## dissociative ionization of gas-phase RhCl4 by electron impact to give RhCl3⁺ + Cl + 2e⁻
B2GP-PLYP-D3(BJ)//ωB97X-D3(BJ) results
remark: not checked against measurements; a ground state's spin is unsure
thermochemical threshold energy at 0 K: 11.82 eV

## gas-phase DEA reaction SiFBrI + e⁻ → SiFBr + I⁻
ωB97M-V//ωB97X-D3(BJ) results
remark: not checked against measurements
thermochemical threshold energy at 0 K: -1.82 eV

## gas-phase ion-pair formation e⁻ + AlMe(OH2) → Al(OH2)⁺ + CH3⁻ + e⁻
ωB97M-V//ωB97X-D3(BJ) results
remark: not checked against measurements
thermochemical threshold energy at 0 K: 7.86 eV

## gas-phase DEA reaction AsO2 + e⁻ → AsO + O⁻
CCSD(T)//ωB97X-D3(BJ) results
remark: not checked against measurements
thermochemical threshold energy at 0 K: 2.23 eV

## gas-phase ion-pair formation e⁻ + HiPr-amd → CH3CHNC(CH3)NHCH(CH3)2⁺ + CH3⁻ + e⁻, parent molecule: N,N'-diisopropylacetamidine
PBE0-D3(BJ)//ωB97X-D3(BJ) results
remark: not checked against measurements
thermochemical threshold energy at 0 K: 8.34 eV

## dissociative electron capture by gaseous MoH2Cl2 to give MoH2Cl⁻ and atomic chlorine
ωB97M-V//ωB97X-D3(BJ) results
remark: not checked against measurements
thermochemical threshold energy at 0 K: 1.99 eV

## the gas-phase dissociative ionization e⁻ + HfCl3(OMe) → HfCl2(OMe)⁺ + Cl + 2 e⁻
CCSD(T)//ωB97X-D3(BJ) results
remark: not checked against measurements
thermochemical threshold energy at 0 K: 12.41 eV

## gas-phase dissociative electron attachment e⁻ + Si(nPr)F2 → Si(nPr)F + F⁻
ωB97M-V//ωB97X-D3(BJ) results
remark: not checked against measurements
thermochemical threshold energy at 0 K: 1.70 eV

## TiCl(NH2)2⁻ + NH2 channel of dissociative attachment to TiCl(NH2)3 in the gas phase
PBE0-D3(BJ)//ωB97X-D3(BJ) results
remark: not checked against measurements; a ground state's spin is unsure
thermochemical threshold energy at 0 K: 2.93 eV

## gas-phase dissociative ionization e⁻ + GeCl3(NHtBu) → GeCl3⁺ + NHtBu + 2 e⁻
ωB97M-V//ωB97X-D3(BJ) results
remark: not checked against measurements
thermochemical threshold energy at 0 K: 11.86 eV

## dissociative electron attachment to gas-phase RuCl2(OH) forming OH⁻ and RuCl2
B2GP-PLYP-D3(BJ)//ωB97X-D3(BJ) results
remark: not checked against measurements; a ground state's spin is unsure
thermochemical threshold energy at 0 K: 0.73 eV

## gas-phase dissociative electron attachment e⁻ + InHEt2 → InEt2 + H⁻
B2GP-PLYP-D3(BJ)//ωB97X-D3(BJ) results
remark: not checked against measurements
thermochemical threshold energy at 0 K: 2.37 eV

## gas-phase dissociative ionization e⁻ + Ru(CO)4(NMe3) → Ru(CO)3(NMe3)⁺ + CO + 2 e⁻
PBE0-D3(BJ)//ωB97X-D3(BJ) results
remark: not checked against measurements
thermochemical threshold energy at 0 K: 7.87 eV

## gas-phase dissociative ionization e⁻ + SnH2(OMe) → SnH(OMe) + H⁺ + 2 e⁻
ωB97M-V//ωB97X-D3(BJ) results
remark: not checked against measurements
thermochemical threshold energy at 0 K: 14.94 eV

## dissociative electron attachment to gas-phase Se(SH)2 forming SH⁻ and Se(SH)
B2GP-PLYP-D3(BJ)//ωB97X-D3(BJ) results
remark: not checked against measurements
thermochemical threshold energy at 0 K: -0.08 eV

## gas-phase dissociative ionization e⁻ + TeMe(SH) → TeMe⁺ + SH + 2 e⁻
r²SCAN-D4//ωB97X-D3(BJ) results
remark: not checked against measurements
thermochemical threshold energy at 0 K: 10.49 eV

## gas-phase dissociative ionization e⁻ + GeMe3I → GeMe3⁺ + I + 2 e⁻
r²SCAN-D4//ωB97X-D3(BJ) results
remark: not checked against measurements
thermochemical threshold energy at 0 K: 9.50 eV

## SiH(PH3) + H⁺ + 2e⁻ channel in the electron ionization of gas-phase SiH2(PH3)
CCSD(T)//ωB97X-D3(BJ) results
remark: not checked against measurements
thermochemical threshold energy at 0 K: 16.80 eV

## electron-capture-induced dissociation of vapor-phase Ir(OAc) into OAc and Ir⁻
r²SCAN-D4//ωB97X-D3(BJ) results
remark: not checked against measurements; a ground state's spin is unsure
thermochemical threshold energy at 0 K: 1.39 eV

## gas-phase ion-pair formation e⁻ + IrCp(OH2) → IrCp⁻ + H2O⁺ + e⁻
B2GP-PLYP-D3(BJ)//ωB97X-D3(BJ) results
remark: not checked against measurements; a ground state's spin is unsure
thermochemical threshold energy at 0 K: 12.25 eV

## gas-phase ion-pair formation e⁻ + IrCp(cod) → Ir(cod)⁺ + Cp⁻ + e⁻, cod: 1,5-cyclooctadiene
B2GP-PLYP-D3(BJ)//ωB97X-D3(BJ) results
remark: not checked against measurements
thermochemical threshold energy at 0 K: 9.17 eV

## gas-phase ion-pair formation e⁻ + SnMeCl2 → SnMeCl⁺ + Cl⁻ + e⁻
PBE0-D3(BJ)//ωB97X-D3(BJ) results
remark: not checked against measurements
thermochemical threshold energy at 0 K: 7.50 eV

## the gas-phase dissociative ionization e⁻ + Rh(PMe3) → Rh + PMe3⁺ + 2 e⁻
ωB97M-V//ωB97X-D3(BJ) results
remark: not checked against measurements; a ground state's spin is unsure; an atom's spin-orbit lowering may be too small
thermochemical threshold energy at 0 K: 10.01 eV

## gas-phase dissociative ionization e⁻ + MoCp2Me2 → MoCpMe2⁺ + Cp + 2 e⁻
B2GP-PLYP-D3(BJ)//ωB97X-D3(BJ) results
remark: not checked against measurements; a ground state's spin is unsure
thermochemical threshold energy at 0 K: 10.35 eV